| compound | space group | theory | permittivity at 633 nm (ε1) | permittivity at 633 nm (ε2) |
|---|---|---|---|---|
| La2Pt4AgP3 | P-4m2 | r2SCAN meta-GGA | 8.1 | 14 |
| rhombohedral Ba₂Mg₁₅In₂ | R3̄m | r2SCAN meta-GGA | -23 | 21 |
| tetragonal Y₂IrAl₈ | P4/mmm | r2SCAN meta-GGA | 1.1 | 24 |
| monoclinic AuInGa₃ | P2₁/m | r2SCAN meta-GGA | -31 | 28 |
| orthorhombic LaAuCd₂ | Cmcm | r2SCAN meta-GGA | -4.0 | 25 |
| orthorhombic Pd₄SiP | Pnma | r2SCAN meta-GGA | 0.96 | 19 |
| monoclinic Ta₅W | C2/m | r2SCAN meta-GGA | -1.1 | 12 |
| trigonal Sr₃Fe₂TiO₉ | P3̄m1 | r2SCAN+U | 2.7 | 2.9 |